Computed values

- A15 Nb$_{3}$Te: r²SCAN current spin polarization (I$_{maj}$ − I$_{min}$)/(I$_{maj}$ + I$_{min}$) 0.0 %
- CaSeO$_{2}$ (P$\bar{1}$, No. 2): optB86b-vdW D$_{calc}$ 3.88 g/cm3
- K$_{2}$PdTe$_{2}$ (Immm, No. 71): r²SCAN+rVV10 D$_{calc}$ 4.30 g/cm3, formation energy ΔE$_{cp}$ relative to the most competing phases 29 meV/atom, cohesive energy 3.16 eV/atom
- BaPbO2 (C2/m): r²SCAN+rVV10 D$_{calc}$ 7.90 g/cm3, cohesive energy 4.85 eV/atom
- BaCdSnAs2 (Cmc21): HSE calculated minimum direct energy gap 1.26 eV
- ThNBr (P4/nmm, No. 129): r²SCAN electronic part of the relative permittivity at the r²SCAN level 5.85
- NaWO3 (Pm-3m): GGA-PBEsol heat of formation -2.18 eV/atom
- BeSO$_{4}$ (P$\bar{4}$3n, No. 218): r²SCAN+rVV10 heat of formation -1.99 eV/atom; vs observed: BeSO4 (α, I-4): formation enthalpy -288.05 kcal/mol (298 K)
- AcBiTe (I4/mmm, No. 139): GGA-PBEsol atomic volume 34.0 Å3/atom
- Lu$_{2}$ScSe$_{4}$ (Cmmm, No. 65): r²SCAN+rVV10, from the optical spectrum Drude plasma frequency 3.62 eV
- KH$_{2}$Br$_{3}$ (C2/c, No. 15): r²SCAN+rVV10 atomic volume 24.8 Å3/atom
- Mg2AuAl3 (Cmcm): r²SCAN atomic volume 17.8 Å3/atom
- Cs$_{2}$GeCl$_{6}$ (Fm$\bar{3}$m, No. 225): r²SCAN electric field gradient V$_{zz}$ at the Cl site 20.37 10²¹ V/m², field-gradient asymmetry (V$_{xx}$ − V$_{yy}$)/V$_{zz}$ at the Cl nucleus 0.00, chlorine-35 nuclear quadrupole resonance (NQR) frequency 20.12 MHz, ³⁵Cl NQCC 40.25 MHz
- AuScS$_{2}$ (P6$_{3}$/mmc, No. 194), temperature: 300: Boltzmann equation in PET-MAD, on a structure that the potential relaxed and DFT didn't off-diagonal fraction κ$_{OD}$/κ$_{L}$ at room temperature (phonon Boltzmann transport, MLFF) 1 %, 4-phonon scattering normalised by total scattering for heat-transporting modes at room temperature (phonon Boltzmann equation, MLFF) 9 %, Λ$_{50}$ at room temperature (phonon BTE, MLIP) 47.6 nm
- Hg$_{2}$Te$_{3}$O$_{8}$ (C2/c, No. 15): HSE heat of formation -0.69 eV/atom
- YTe (P$\bar{6}$m2, No. 187): r²SCAN+rVV10 heat of formation -1.57 eV/atom
- ZrCu (Pm$\bar{3}$m, No. 221): r²SCAN, harmonic frequency of the lowest-lying optic mode at the Brillouin-zone centre (r²SCAN, imaginary taken as negative) 157 cm⁻¹, r2SCAN wavenumber of the highest optical mode at Γ excluding the non-analytical term 157 cm⁻¹, lowest wavenumber of the cell-doubling phonons calculated with r2SCAN (negative if imaginary) -40 cm⁻¹, phonon ω$_{min}$ (r2SCAN, negative if imaginary, else 0) -40 cm⁻¹, maximum phonon wavenumber at the r2SCAN level 206 cm⁻¹
- Cu$_{2}$O$_{2}$S (I$\bar{4}$, No. 82): r²SCAN+D4 heat of formation -0.72 eV/atom
- RuP (F-43m): r²SCAN D$_{calc}$ 6.31 g/cm3, formation energy ΔE$_{cp}$ relative to the most competing phases 248 meV/atom, cohesive energy 5.22 eV/atom, electronic DOS g(E$_{F}$) 0.40 per eV per atom; vs observed: RuP (Pnma): density 8.194 g/cm³ (x-ray)
- LuIn$_{7}$P$_{8}$S$_{32}$ (I$\bar{4}$, No. 82): r²SCAN+rVV10 (remark: without LO-TO splitting) highest optical phonon frequency at Γ 586 cm⁻¹
- CsP4N7 (Pnma): HSE calculated energy band gap 5.26 eV
- NaCuZrSe$_{3}$ (Cmcm, No. 63): a calculation of effective masses (r²SCAN on HSE06's structure, without spin-orbit coupling) m$_{h}$* along the lightest direction 0.20 m0, largest principal effective mass of holes 40.74 m0, VB1–VB2 splitting at the VBM 0.25 eV, smallest vertical gap to the next band up among states near the conduction band edge 0.00 eV, minimum splitting between the top two valence bands near the VBM 0.19 eV, absolute CBM offset between spin channels 0.00 eV
- NiSiS (Pca21): PBEsol, harmonic PBEsol frequency of the lowest zone-center optical mode (imaginary given as negative) 159 cm⁻¹, GGA-PBEsol frequency of the top Gamma-point phonon excluding the LO shift 443 cm⁻¹, lowest cell-doubling zone-boundary phonon frequency from PBEsol (imaginary frequencies given as negative) 99 cm⁻¹, largest imaginary phonon frequency from PBEsol (shown as negative, 0 if none) 0 cm⁻¹, upper edge of the PBEsol phonon spectrum 459 cm⁻¹, mean vibrational frequency calculated with the PBEsol functional 290 cm⁻¹
- Na6HS2F (Fm-3m): HSE calculated minimum direct energy gap 4.83 eV